Simulation summary

Calculations on a (100)-oriented Au$_{2}$AgIn$_{2}$ surface (Pmmn) (film thickness 9.2 Å) with PET-OMat-S (machine-learned potential) yield a surface energy of 0.55 J/m2.
With DFT-r2SCAN, we obtain for a neutral platinum antisite on the arsenic site (5-fold site) in BaPtAuAs$_{2}$ (P4/nmm) (calculated in a cell of 30 atoms) a density of states within about 0.4 eV of the Fermi level of 0.375 states/eV per atom.
With PET-OMat-S (machine-learned potential), we obtain for a substitutional copper impurity at the iron site (site 1 of 4) in ScTi$_{3}$Fe$_{8}$ (R3m) (1 of 24 replaced) a substitution energy of 0.55 eV.
With DFT-r2SCAN, we obtain for Sc4O (Cmce) a density of states within about 0.2 eV of the Fermi level of 1.517 states/eV per atom.